Relaxed structures from a DFT study of interstitial Pd in ScAl7N8 (Cm)

They can include metastable forms and reference structures, such as a clean host or a free molecule. Learned potentials proposed many of the starting structures, and made any amorphous part.

A periodic cell (Al28N32PdSc4, charge -4), relaxed in r2SCAN with forces of up to 0.17 eV/Å left:
65
Lattice="-5.0116 6.3218 5.4805 5.0116 6.3218 -5.4805 -5.0257 6.3218 -5.484" pbc="T T T"
Al 0.005 10.996 -8.085
N -0.651 9.41 -7.403
Al -2.504 9.456 -7.343
Al -2.442 12.61 -7.315
N -0.57 12.615 -7.282
N -3.131 9.547 -5.561
N -3.062 15.649 -5.583
N -2.895 6.365 -5.516
Sc 0.056 9.102 -5.486
N 2.23 9.43 -5.466
N -2.895 12.601 -5.488
Al -4.967 15.737 -5.496
Sc -4.966 12.621 -5.449
Al -1.123 6.352 -4.803
Al 2.535 7.784 -4.619
N -5.572 10.92 -4.574
Al -2.361 10.998 -4.63
N -0.486 11.05 -4.619
Al -2.363 14.197 -4.629
N -5.302 7.992 -4.455
N -5.558 14.307 -4.517
Al -2.955 8.045 -4.431
N -4.969 17.221 -4.435
N -1.142 8.096 -4.134
Al 0.088 11.007 -2.851
Al 0.022 4.736 -2.816
N 1.99 7.853 -2.752
Al -4.922 10.989 -2.823
N -2.977 10.97 -2.825
N -2.956 14.224 -2.827
N 1.998 4.734 -2.713
Al 0.035 7.874 -2.74
Al -4.911 14.187 -2.721
Al -5.036 7.897 -2.624
N -3.201 7.864 -2.528
N -3.165 4.696 -2.448
N -5.642 12.555 -2.289
N -0.437 12.613 -2.158
N -5.647 9.504 -1.952
Al -2.299 12.585 -1.984
N -0.481 3.1 -1.869
N -0.586 6.303 -1.917
Al -7.505 9.452 -1.877
Al -7.448 12.619 -1.928
Al -2.381 3.124 -1.821
Al -2.5 6.288 -1.766
Al -2.383 9.428 -1.824
N -0.472 9.495 -1.815
Pd -4.272 12.769 -0.449
Al 0 3.151 -0.053
N -2.1 12.516 -0.093
Sc -0.078 12.576 -0.072
Al -4.923 6.292 0.013
N -2.822 9.443 -0.014
Sc -5.07 9.77 0.018
N -2.976 6.299 0.076
Al -2.894 11.112 0.839
Al -2.413 4.679 0.927
N -5.499 7.853 0.864
Al -2.403 7.92 0.93
Al -8.024 10.883 1.067
N -6.214 10.94 1.28
Al -4.916 7.892 2.628
N -3.053 4.688 2.712
N -3.045 7.899 2.711

A periodic cell (Al28N32PdSc4, charge +2, atomic moments summing to 1.7 μB), relaxed in r2SCAN with forces of up to 0.14 eV/Å left:
65
Lattice="-5.0116 6.3218 5.4805 5.0116 6.3218 -5.4805 -5.0257 6.3218 -5.484" pbc="T T T"
Al 0.068 11.05 -8.247
N -0.45 9.454 -7.485
Al -2.294 9.535 -7.412
Al 2.413 9.453 -7.426
N -0.516 12.621 -7.353
Al -2.422 12.61 -7.309
Pd -4.121 8.356 -6.13
N -2.967 6.371 -5.468
N -2.438 9.464 -5.469
Sc -0.068 9.453 -5.483
N 2.134 9.476 -5.484
Sc -4.997 12.576 -5.478
N -2.92 12.594 -5.494
Al -4.99 15.742 -5.462
N -3.043 15.798 -5.473
Al -2.482 14.186 -4.585
N -0.391 7.728 -4.452
Al 2.39 7.8 -4.493
N -5.695 7.955 -4.506
Al -2.367 11.089 -4.523
N -0.47 11.174 -4.479
N -5.61 14.254 -4.518
N -5.641 17.187 -4.477
Al -2.249 7.829 -4.442
N -5.783 11.042 -4.429
N -3.065 4.747 -2.761
Al -4.966 7.909 -2.761
Al -4.993 11.019 -2.751
N -3.08 11.019 -2.765
Al -4.963 14.172 -2.779
N -3.075 14.174 -2.775
Al 0.029 4.748 -2.741
N 1.949 4.724 -2.728
Al 0.07 7.848 -2.667
N -3.052 7.896 -2.744
N 1.957 7.859 -2.675
Al 0.03 11.046 -2.697
N -5.636 9.458 -1.972
N -0.631 3.148 -1.865
N -0.623 6.287 -1.913
Al -2.525 12.601 -1.874
N -0.645 12.62 -1.947
Al -2.501 6.313 -1.834
Al -7.513 9.467 -1.838
Al -2.442 9.462 -1.838
N -0.527 9.453 -1.821
Al -7.423 12.618 -1.815
N -5.522 12.617 -1.816
Al -4.997 6.33 -0.031
N -3.081 6.358 -0.004
Sc -5.029 9.471 -0.037
N -2.964 9.456 -0.023
Sc -0.124 12.498 0.028
Al -4.935 12.576 0.009
N -3 12.57 -0.011
Al -0.962 3.246 0.071
N -5.627 7.798 0.919
Al -2.457 7.913 0.898
Al -2.485 10.983 0.936
Al -7.476 11.064 0.929
Al -2.649 4.855 1.022
N -5.605 11.133 0.978
Al -5.057 7.823 2.637
N -3.102 4.756 2.829
N -3.062 7.9 2.767

A periodic cell (Al28N32PdSc4, charge +1, atomic moments summing to 0.8 μB), relaxed in r2SCAN:
65
Lattice="-5.0116 6.3218 5.4805 5.0116 6.3218 -5.4805 -5.0257 6.3218 -5.484" pbc="T T T"
Al 0.079 11.079 -8.29
Al -2.223 9.508 -7.475
N -0.392 9.459 -7.534
Al 2.352 9.435 -7.433
Al -2.423 12.594 -7.304
N -0.519 12.614 -7.336
Al -2.503 15.776 -7.303
Pd -4.102 8.985 -6.168
N -2.897 6.31 -5.464
Sc -5.006 6.361 -5.484
Sc -0.117 9.432 -5.479
N 2.07 9.463 -5.474
Sc -4.999 12.541 -5.463
N -2.907 12.557 -5.484
Al -4.986 15.773 -5.47
N -3.04 15.764 -5.464
N -2.293 9.432 -5.439
Al -2.471 14.161 -4.576
Al -2.269 7.793 -4.485
Al 2.324 7.762 -4.474
Al -2.306 11.07 -4.512
N -0.403 11.182 -4.458
N -5.6 14.26 -4.543
N -5.59 17.291 -4.546
N -0.38 7.688 -4.437
N -5.791 7.95 -4.446
N -5.854 11.041 -4.409
N -3.065 4.745 -2.773
N 1.975 4.713 -2.753
Al -4.993 7.904 -2.757
N -3.065 7.88 -2.764
Al -5.009 11.01 -2.751
N -3.083 11.003 -2.778
Al -4.956 14.149 -2.8
N -3.088 14.138 -2.785
Al 0.017 4.711 -2.741
Al 0.054 7.826 -2.653
Al 0.03 11.044 -2.663
N 1.933 7.843 -2.642
N -0.743 3.114 -1.902
N -0.621 6.256 -1.899
Al -2.444 9.445 -1.856
N -5.633 9.455 -1.946
Al -2.521 12.587 -1.862
N -0.648 12.604 -1.921
Al -2.502 6.297 -1.847
N -0.536 9.437 -1.828
Al -7.431 12.627 -1.801
N -5.53 12.613 -1.828
Al -4.989 6.335 -0.021
N -3.082 6.363 -0.021
Sc -4.999 9.443 -0.017
N -2.93 9.459 -0.029
Al -4.964 12.548 0.004
N -3.052 12.559 -0.029
Al -1.075 3.207 0.13
Al -2.448 7.903 0.891
Al -7.464 11.035 0.918
Al -2.442 11.017 0.893
Al -2.73 4.854 1.032
N -5.614 7.784 0.956
N -5.591 11.091 0.98
Al -5.048 7.819 2.704
N -3.045 7.89 2.751
N -3.108 4.746 2.857

A periodic cell (Al56N64PdSc8, charge +2, atomic moments summing to 1.7 μB), relaxed in r2SCAN:
129
Lattice="-10.0372 -6.3218 -0.0035 10.0372 -6.3218 0.0035 0.0141 -6.3218 10.9645" pbc="T T T"
N -2.988 -9.483 0
Al 0.012 -9.483 0.024
N 1.978 -9.483 0.014
N -7.947 -6.307 -0.001
Al -4.971 -6.301 0.002
N -3.044 -6.329 0.003
Sc 0.012 -6.308 0.007
N 2.091 -6.337 0.002
Al 5.067 -6.343 0.005
N 6.994 -6.316 0.006
N 2.5 -3.161 0.018
Sc 4.947 -3.161 0.004
Sc 0.011 -0.015 0.007
Al 2.556 -11.054 0.943
Al -2.491 -11.035 0.943
Al -2.491 -7.931 0.942
Al 2.557 -7.911 0.942
Al -7.306 -7.785 0.925
Al 2.732 -4.859 0.928
N -0.595 -10.986 0.978
N -0.595 -7.98 0.977
N 4.46 -7.834 0.985
Al 7.43 -7.822 1.017
N -5.48 -7.75 1.017
N 4.558 -4.894 1.02
N -5.577 -4.81 0.982
Al -2.608 -4.823 1.014
N -0.713 -4.681 1.038
N -0.712 -1.643 1.038
Pd 0.874 -3.163 1.38
Al 0.017 -11.024 2.741
N 1.929 -11.045 2.75
N -8.121 -7.913 2.733
Al 0.017 -7.942 2.741
N 1.928 -7.921 2.749
N 1.916 -4.731 2.735
Al -4.955 -11.089 2.776
N -3.066 -11.074 2.772
Al 5 -11.081 2.776
Al -4.956 -7.877 2.776
N -3.066 -7.892 2.772
Al 5 -7.884 2.775
N 6.913 -7.876 2.806
N -3.125 -4.768 2.803
Al -0.074 -14.141 2.858
Al -0.075 -4.825 2.858
N -0.631 -9.483 3.549
N -0.658 -3.161 3.549
N -5.676 -6.33 3.551
N 4.361 -6.314 3.554
Al -2.474 -12.616 3.695
N -0.559 -12.589 3.708
Al 2.492 -12.614 3.656
Al -7.435 -9.483 3.695
N -5.543 -9.483 3.658
Al -2.507 -9.483 3.651
Al 2.557 -9.483 3.672
N 4.473 -9.482 3.678
Al 7.47 -9.483 3.672
Al -2.475 -6.35 3.694
N -0.559 -6.377 3.708
Al 2.491 -6.352 3.655
N -2.98 -12.649 5.493
Al 0.021 -12.627 5.547
N 1.964 -12.639 5.499
Sc 4.985 -12.641 5.492
N -8.001 -9.482 5.477
Al -4.994 -9.483 5.515
N -3.041 -9.483 5.502
Sc -0.026 -9.483 5.487
N 2.044 -9.482 5.488
Al 5.031 -9.482 5.528
N 6.994 -9.483 5.515
Sc 10.009 -9.483 5.515
N -2.98 -6.316 5.493
Al 0.021 -6.338 5.547
N 1.964 -6.326 5.499
Sc 4.985 -6.324 5.492
Al -2.478 -14.207 6.438
Al 2.528 -14.236 6.428
Al -7.509 -11.05 6.424
Al -2.485 -11.089 6.412
Al 7.559 -11.08 6.441
Al 2.538 -11.042 6.435
Al -2.485 -7.877 6.412
Al 2.538 -7.923 6.435
N -0.592 -14.124 6.482
N -0.606 -11.151 6.486
N -5.633 -10.967 6.457
N 4.418 -10.972 6.477
N -5.633 -7.999 6.457
N 4.418 -7.993 6.477
N -0.606 -7.814 6.486
N -0.592 -4.841 6.482
Al -4.971 -14.237 8.221
N -3.072 -14.234 8.241
Al 0.022 -14.205 8.245
N 1.933 -14.206 8.242
Al 5.003 -14.224 8.213
N -8.104 -11.081 8.238
Al -5.034 -11.064 8.209
N -3.132 -11.085 8.207
Al 0.019 -11.083 8.232
N 6.965 -11.055 8.244
Al 5.066 -11.05 8.224
N -3.132 -7.882 8.207
Al 0.018 -7.883 8.232
Al 0.022 -4.76 8.245
N 1.921 -11.064 8.251
N 1.921 -7.901 8.251
N -5.641 -9.483 9.024
Al -2.574 -9.483 8.953
N 4.444 -9.483 8.995
Al -2.451 -15.805 9.145
N -0.528 -15.805 9.149
Al 2.499 -15.804 9.122
N -5.55 -12.651 9.141
Al -7.46 -12.648 9.128
Al -2.51 -12.65 9.116
N -0.626 -12.634 9.052
Al 2.578 -12.638 9.131
N 4.488 -12.636 9.144
Al 7.528 -12.639 9.12
N -0.651 -9.483 9.064
Al 2.568 -9.482 9.092
N -0.626 -6.331 9.052
Sc -4.989 -9.483 10.935
N -2.84 -9.483 10.936
Al -0.925 -9.484 10.869

A periodic cell (Al56N64PdSc8, charge +4), relaxed in r2SCAN:
129
Lattice="-10.0372 -6.3218 -0.0035 10.0372 -6.3218 0.0035 0.0141 -6.3218 10.9645" pbc="T T T"
N -2.92 -9.479 0.005
Al 0.085 -9.486 0.018
N 2.122 -9.486 0.023
N -7.931 -6.333 0.009
Sc -0.067 -6.285 0.014
N 2.023 -6.293 0.012
N -3.049 -3.164 0.048
Sc 0.014 -0.045 0.012
Al 7.301 -7.707 0.832
Al 2.586 -11.104 0.947
Al -2.422 -11.001 0.946
Al -2.436 -7.947 0.949
Al -3.374 -4.898 0.863
N -0.52 -11 0.97
N -0.537 -7.994 0.982
Al -7.448 -7.912 0.957
N -5.6 -7.857 1.011
Al 2.536 -7.833 0.962
N 4.459 -7.738 0.997
N -5.376 -4.88 0.968
N 4.43 -4.81 1.01
Al 2.568 -4.743 0.957
N -0.69 -1.771 1.01
N -0.399 -4.533 1.059
Pd -1.787 -3.297 1.77
N -3.042 -11.092 2.745
Al 0.084 -11.036 2.743
N 6.974 -7.951 2.731
Al 0.096 -14.184 2.796
Al -4.959 -11.076 2.752
N 2.019 -11.056 2.75
Al 4.94 -11.079 2.841
N -8.087 -7.932 2.757
Al -4.947 -7.902 2.756
N -3.041 -7.885 2.755
Al 0.07 -7.938 2.752
N 1.98 -7.91 2.771
Al 4.999 -7.879 2.76
Al 0.185 -4.818 2.827
N -3.083 -4.733 2.771
N 2.022 -4.733 2.797
N -0.589 -9.495 3.539
N -0.711 -3.191 3.483
Al -2.479 -9.491 3.649
N -5.629 -6.345 3.553
N 4.447 -6.322 3.564
Al 2.525 -12.658 3.67
Al -2.393 -12.61 3.679
N -0.489 -12.641 3.659
Al -7.392 -9.485 3.683
N -5.496 -9.481 3.67
Al 2.577 -9.472 3.687
N 4.527 -9.471 3.696
Al -2.382 -6.367 3.681
N -0.485 -6.337 3.676
Al 2.565 -6.334 3.681
Al 7.299 -9.475 3.902
N -2.919 -12.664 5.477
N 1.993 -12.653 5.499
Sc -4.997 -12.647 5.503
Al 0.056 -12.65 5.535
N -7.98 -9.482 5.475
Al -4.95 -9.485 5.515
N -2.998 -9.486 5.501
Sc -0.002 -9.486 5.497
N 2.076 -9.488 5.491
Sc -5.005 -6.332 5.498
N -2.928 -6.312 5.479
Al 0.064 -6.327 5.541
N 2.002 -6.322 5.506
Sc 0.002 -3.17 5.471
Al 4.978 -9.485 5.599
N 6.942 -9.483 5.646
Al 2.564 -14.24 6.432
Al -2.448 -11.08 6.43
Al 2.543 -11.063 6.441
Al -7.468 -11.05 6.421
Al -2.452 -7.892 6.434
Al 2.544 -7.912 6.441
Al -2.447 -14.196 6.478
N -0.566 -14.161 6.467
N -0.571 -11.169 6.478
Al 7.584 -11.097 6.477
N -5.586 -10.968 6.457
N 4.421 -10.998 6.491
N -5.587 -8 6.461
N 4.417 -7.981 6.489
N -0.575 -7.802 6.484
N -0.568 -4.817 6.475
Al 0.048 -14.212 8.239
N 1.945 -14.202 8.237
Al -9.986 -11.074 8.238
N -8.089 -11.083 8.229
Al -4.983 -11.053 8.209
Al 0.043 -11.095 8.228
N 1.938 -11.071 8.248
Al 5.06 -11.053 8.237
Al -4.981 -7.904 8.213
Al 0.04 -7.882 8.229
N 1.933 -7.899 8.247
Al 5.065 -7.935 8.223
N -3.067 -14.243 8.251
N -3.074 -11.056 8.25
N 6.972 -11.046 8.253
N -3.066 -7.916 8.264
N -0.622 -12.651 9.045
N -5.641 -9.479 8.973
N 4.427 -9.487 9.031
Al -2.408 -15.804 9.149
Al 2.507 -15.803 9.069
Al -7.466 -12.652 9.104
N -5.562 -12.657 9.099
Al -2.504 -12.661 9.103
Al 2.565 -12.636 9.138
N 4.483 -12.645 9.143
Al 7.546 -12.619 9.099
Al -2.427 -9.498 9.117
Al 2.559 -9.484 9.092
N -0.6 -6.319 9.067
N -0.482 -15.806 9.158
N -0.524 -9.487 9.152
Sc 4.794 -15.724 10.909
Al -5.079 -12.801 10.889
N -3.094 -12.755 10.927
N 6.963 -12.515 10.925
Al 0.202 -9.48 10.874
Al 5.004 -12.566 10.96
N 2.058 -9.465 10.961
Sc 5.059 -9.503 10.959

A periodic cell (Al56N64PdSc8, charge -2), relaxed in r2SCAN:
129
Lattice="-10.0372 -6.3218 -0.0035 10.0372 -6.3218 0.0035 0.0141 -6.3218 10.9645" pbc="T T T"
N -2.95 -9.487 0.012
Al 0.05 -9.516 0.025
Sc -10.021 -6.326 0.005
Al -4.956 -6.317 0.031
N -2.992 -6.322 0.037
N 2.047 -6.319 0.002
Al 5.059 -6.322 0.024
N 7.009 -6.323 0.049
N -2.934 -3.163 0.023
Al 0.086 -3.133 0.041
Sc -0.036 -6.323 0.081
Al 2.564 -11.081 0.94
Al -2.441 -11.049 0.949
Al -7.467 -7.874 0.94
Al 2.569 -7.903 0.904
N 4.455 -7.829 0.941
N 4.46 -4.816 0.944
Al 2.579 -4.735 0.896
N -0.558 -4.563 0.942
N -0.562 -10.997 0.992
N -0.57 -8.078 0.953
Al -2.435 -7.936 0.968
Al 7.604 -7.925 0.956
N -5.589 -7.792 0.989
N -5.592 -4.838 0.983
Al -2.424 -4.711 0.973
N -0.55 -1.657 1.009
Al -4.918 -11.058 2.692
N -3.035 -11.067 2.74
N 1.951 -11.062 2.742
Al -4.99 -7.888 2.745
Al 0.05 -7.95 2.736
N 2.016 -7.926 2.695
Al 5.115 -7.914 2.697
Al -4.992 -4.751 2.742
Al 0.082 -4.693 2.68
N 2.004 -4.684 2.682
Al 0.033 -11.06 2.772
Al -10 -7.919 2.777
N -8.085 -7.908 2.751
N -3.104 -7.913 2.765
N 7.012 -7.915 2.753
N -3.107 -4.744 2.769
N -0.638 -6.277 3.129
N 4.578 -6.325 3.401
N -0.623 -9.522 3.549
Al 2.723 -6.262 3.495
Al 2.512 -12.64 3.649
Al -7.448 -9.486 3.64
N -5.545 -9.489 3.634
Al -2.487 -9.492 3.649
Al 2.592 -9.481 3.646
N 4.51 -9.478 3.637
N -5.636 -6.321 3.552
Al -2.396 -6.334 3.57
N -0.596 -3.174 3.574
N -0.519 -12.656 3.672
Al -2.452 -12.647 3.675
Al 7.548 -9.496 3.654
Pd 0.8 -6.8 4.856
N 2.754 -6.173 5.384
N 1.997 -12.661 5.497
N -2.957 -12.646 5.486
Al 0.03 -12.634 5.52
N -3.12 -9.55 5.454
N -7.933 -9.475 5.48
Al -5.011 -9.503 5.474
N 2.157 -9.543 5.463
Al 5.005 -9.47 5.501
N 6.957 -9.46 5.488
Sc 0.029 -9.259 5.502
Sc -4.954 -6.322 5.46
Sc 4.884 -6.306 5.465
Sc 0.014 -3.284 5.516
N -2.826 -6.365 5.558
Al -0.929 -6.534 6.116
Al -2.463 -14.194 6.412
Al 2.564 -14.23 6.413
Al -2.433 -11.089 6.412
Al 2.565 -11.066 6.41
Al -7.348 -11.007 6.427
Al 2.529 -7.853 6.353
N -0.56 -14.178 6.45
N -0.547 -11.133 6.457
N 4.48 -11.012 6.468
Al 7.409 -10.952 6.522
N -5.488 -10.893 6.546
N -5.556 -7.972 6.466
N 4.47 -8.034 6.502
Al -2.801 -8.119 6.599
N -0.803 -4.763 6.65
N -1.055 -8.185 6.92
Al -4.955 -14.244 8.216
Al 0.036 -14.217 8.226
N 1.957 -14.221 8.229
N -8.102 -11.092 8.203
Al 0.036 -11.074 8.223
N 1.955 -11.071 8.227
N 1.944 -7.883 8.238
N -3.038 -14.239 8.253
Al 4.927 -14.238 8.301
Al -10.006 -11.087 8.273
Al 4.997 -11.05 8.262
Al -4.918 -11.03 8.258
N -3.015 -11.039 8.268
N 6.884 -11.046 8.325
Al 0.04 -7.944 8.329
N -3.264 -7.927 8.414
N -5.689 -9.511 9.05
N 4.394 -9.469 9.027
Al 2.491 -15.833 9.12
Al -7.426 -12.651 9.114
N -0.574 -12.656 9.053
N -5.499 -12.642 9.147
Al -2.456 -12.642 9.138
Al 2.534 -12.632 9.147
Al 2.521 -9.466 9.1
N -0.645 -6.334 9.052
Al -2.42 -15.804 9.166
N -0.501 -15.814 9.165
Al 7.491 -12.657 9.163
N 4.432 -12.626 9.17
Al -2.382 -9.47 9.165
N -0.468 -9.521 9.237
Sc -5.002 -15.781 10.943
N -7.937 -12.64 10.943
Sc -4.977 -9.498 10.944
N 2.001 -15.828 10.964
N 2.043 -9.455 10.964

A periodic cell (Al56N64PdSc8, charge -3, atomic moments summing to 0.5 μB), relaxed in r2SCAN with forces of up to 0.12 eV/Å left:
129
Lattice="-10.0372 -6.3218 -0.0035 10.0372 -6.3218 0.0035 0.0141 -6.3218 10.9645" pbc="T T T"
N -2.949 -9.478 0.02
Al 0.042 -9.505 0.027
N 1.977 -9.5 0.002
Sc -10.027 -6.329 0.012
Al -4.968 -6.317 0.045
N -3.005 -6.322 0.046
Al 5.064 -6.321 0.036
N 2.02 -3.134 0.012
Sc -0.025 -6.32 0.068
N 7.012 -6.312 0.08
N -2.924 -3.183 0.053
Al 0.08 -3.14 0.052
Al 2.558 -11.073 0.939
Al -7.475 -7.875 0.946
Al 2.568 -7.901 0.905
N 4.455 -7.833 0.943
Al 2.572 -4.734 0.904
Al -2.44 -11.044 0.954
N -0.565 -10.988 0.988
N -0.57 -8.058 0.96
Al -2.437 -7.926 0.979
Al 7.599 -7.929 0.967
N -5.598 -7.793 1.004
N -5.6 -4.835 0.999
N 4.451 -4.817 0.951
Al -2.427 -4.723 0.997
N -0.556 -4.578 0.963
N -0.557 -1.665 1.016
Al -4.925 -11.064 2.693
N -3.045 -11.071 2.731
N 1.938 -11.05 2.729
N -8.098 -7.911 2.75
N 2.007 -7.914 2.696
Al 5.097 -7.922 2.704
Al 0.075 -4.7 2.708
N 1.999 -4.673 2.7
Al 0.027 -11.053 2.769
Al -10.012 -7.921 2.783
Al -4.991 -7.886 2.765
N -3.106 -7.912 2.771
Al 0.05 -7.927 2.751
N 6.994 -7.924 2.759
Al -5.008 -4.759 2.77
N -3.119 -4.743 2.784
N -0.663 -6.273 3.179
N 4.559 -6.329 3.402
N -0.611 -9.506 3.538
Al 2.697 -6.262 3.513
N -0.558 -12.652 3.649
Al 2.481 -12.629 3.63
N -5.537 -9.5 3.638
Al -2.472 -9.503 3.635
N 4.486 -9.475 3.649
N -5.665 -6.332 3.565
Al -2.436 -6.328 3.619
N -0.599 -3.172 3.597
Al -2.476 -12.649 3.671
Al -7.437 -9.47 3.664
Al 2.562 -9.475 3.665
Al 7.54 -9.497 3.672
Pd 0.748 -6.748 4.917
N 1.894 -12.616 5.425
N -3.045 -9.625 5.41
N 2.727 -6.153 5.391
N -2.967 -12.662 5.489
Sc 4.938 -12.651 5.542
Al -0.018 -12.627 5.501
Al -4.92 -9.584 5.453
N 2.116 -9.541 5.477
Al 4.995 -9.451 5.509
N -7.876 -9.4 5.52
N 6.941 -9.442 5.492
Sc -0.043 -9.246 5.526
Sc 4.867 -6.324 5.465
Sc 0.044 -3.287 5.535
N -2.878 -6.333 5.559
Al -1.036 -6.563 6.14
Al -2.472 -14.201 6.416
N -0.571 -14.183 6.45
Al 2.586 -14.092 6.437
Al -2.429 -11.103 6.416
Al 2.56 -11.088 6.419
Al -7.331 -10.977 6.432
Al 2.486 -7.853 6.363
N -0.556 -11.142 6.474
Al 7.37 -10.952 6.511
N -5.475 -10.933 6.55
N 4.479 -10.939 6.496
N -5.087 -8.114 6.525
N 4.439 -8.018 6.515
Al -3.004 -8.13 6.619
N -0.828 -4.762 6.644
N -1.185 -8.204 6.939
Al -4.973 -14.242 8.228
Al 0.028 -14.219 8.225
N 1.945 -14.227 8.244
N -8.107 -11.086 8.201
Al 0.034 -11.079 8.229
N 1.943 -11.067 8.242
N -3.053 -14.239 8.258
Al -10.016 -11.089 8.262
Al -4.922 -11.033 8.268
N -3.022 -11.038 8.279
Al 4.988 -11.04 8.273
N 6.878 -11.042 8.338
Al -0.002 -7.94 8.3
N 1.921 -7.882 8.252
Al 4.979 -14.251 8.363
N -3.232 -7.925 8.547
Al 2.482 -15.83 9.122
Al -7.444 -12.65 9.116
N -0.587 -12.662 9.056
Al -2.467 -12.643 9.145
Al 2.554 -12.634 9.124
N -5.702 -9.524 9.068
Al 2.504 -9.464 9.109
N 4.381 -9.46 9.052
N -0.64 -6.324 9.062
Al -2.427 -15.803 9.169
N -0.511 -15.813 9.166
N -5.514 -12.642 9.162
N 4.446 -12.622 9.187
Al 7.499 -12.649 9.195
Al -2.371 -9.471 9.187
N -0.464 -9.525 9.244
N -7.943 -12.637 10.95
Sc -5.003 -15.779 10.96
N 2.068 -12.639 10.961
Sc -4.966 -9.504 10.953

A periodic cell (Al56N64PdSc8, charge -1, atomic moments summing to 0.6 μB), relaxed in r2SCAN:
129
Lattice="-10.0372 -6.3218 -0.0035 10.0372 -6.3218 0.0035 0.0141 -6.3218 10.9645" pbc="T T T"
Sc -5.014 -9.486 0.033
Al 0.047 -9.479 0.037
N 2.01 -9.485 0.039
Sc 5 -9.482 0.042
N -7.967 -6.32 0.026
Al -4.972 -6.337 0.04
N -3.033 -6.336 0.011
Sc 0.012 -6.335 0
N 2.076 -6.328 0.044
N 7.021 -6.3 0.011
N -2.961 -3.156 0.004
Al 0.042 -3.159 0.038
Al 5.079 -6.314 0.059
N 1.991 -3.16 0.058
Al -2.461 -11.04 0.948
Al -2.464 -7.919 0.947
Al 7.593 -7.894 0.91
Al -2.447 -4.737 0.913
Al 2.573 -11.088 0.972
N -0.584 -10.957 0.996
N -0.585 -8.001 0.995
Al -7.461 -7.884 0.96
Al 2.581 -7.884 0.973
N -5.581 -7.817 1.008
N 4.454 -7.77 0.979
N -5.592 -4.877 0.965
Al 2.579 -4.761 0.968
N 4.46 -4.833 1.024
N -0.564 -4.661 0.963
N -0.563 -1.656 0.964
Al -9.932 -7.894 2.707
Al 0.017 -7.909 2.75
Al 5.092 -7.882 2.725
N 7.02 -7.857 2.704
Al -4.972 -4.783 2.726
N -3.01 -4.756 2.707
Al 0.1 -4.746 2.714
Al -4.984 -11.085 2.789
N -3.07 -11.071 2.763
Al 0.015 -11.053 2.75
N 1.903 -11.071 2.768
N -8.048 -7.9 2.755
Al -4.985 -7.891 2.783
N -3.069 -7.893 2.757
N 1.905 -7.902 2.767
N 1.993 -4.752 2.766
N 4.357 -9.462 3.304
N -0.44 -3.157 3.438
Al 7.756 -9.43 3.512
N -0.614 -9.481 3.562
Al 2.556 -9.487 3.575
N -5.636 -6.336 3.562
N -0.51 -6.313 3.647
N 4.42 -6.343 3.584
N -0.523 -12.651 3.652
Al -2.429 -12.646 3.652
Al 2.53 -12.644 3.66
Al -7.467 -9.484 3.682
N -5.535 -9.49 3.679
Al -2.506 -9.479 3.651
Al -2.423 -6.315 3.651
Al 2.53 -6.335 3.66
Pd 5.832 -9.897 4.826
Al 0.017 -12.659 5.492
N 1.919 -12.694 5.477
N -2.912 -12.648 5.491
Sc 5.06 -12.447 5.509
N -7.977 -9.479 5.493
Al -4.982 -9.47 5.523
N -3.009 -9.495 5.504
Sc 0.049 -9.484 5.474
Sc 9.919 -9.478 5.493
N 7.733 -9.405 5.458
N -2.863 -6.36 5.478
Sc 5.037 -6.429 5.523
Al 0.006 -6.312 5.501
N 1.944 -6.29 5.492
N 2.183 -9.502 5.554
Al 4.066 -9.58 6.035
Al -2.337 -14.179 6.445
Al 2.578 -14.25 6.425
Al -2.455 -11.076 6.423
Al 7.624 -11.059 6.402
Al -7.483 -11.026 6.422
Al -2.448 -7.901 6.421
N -0.476 -14.063 6.544
N -0.536 -11.135 6.479
N -5.578 -11.006 6.452
N -5.564 -7.952 6.45
N -0.532 -7.843 6.477
Al 2.371 -7.763 6.545
N -0.513 -4.886 6.52
Al 2.272 -11.25 6.594
N 4.208 -7.889 6.678
N 4.056 -11.214 6.831
N -3.087 -14.248 8.219
Al -9.962 -11.088 8.241
Al -4.981 -11.051 8.226
N -3.063 -11.057 8.235
N 6.951 -11.043 8.231
Al -4.985 -7.909 8.221
N -3.066 -7.908 8.232
Al -4.991 -14.235 8.304
Al 0.091 -14.193 8.266
N 1.993 -14.201 8.274
N -8.051 -11.081 8.257
Al -0.064 -11.081 8.301
Al 5.045 -11.083 8.341
Al -0.024 -7.886 8.277
N 1.863 -7.877 8.344
N 1.8 -11.095 8.399
N -5.604 -9.487 9.036
N -0.637 -6.306 9.043
Al -2.417 -15.809 9.126
Al 2.552 -15.804 9.142
Al -2.525 -12.663 9.128
N -0.661 -12.667 9.059
Al 7.527 -12.627 9.118
Al -2.473 -9.474 9.149
N 4.378 -9.484 9.08
N -0.49 -15.804 9.153
N 4.526 -12.672 9.228
Al -7.437 -12.636 9.184
N -5.521 -12.636 9.181
Al 2.613 -12.648 9.197
N -0.572 -9.472 9.175
Al 2.48 -9.49 9.175
Sc 0.017 -18.946 10.961
N -2.93 -15.802 10.954
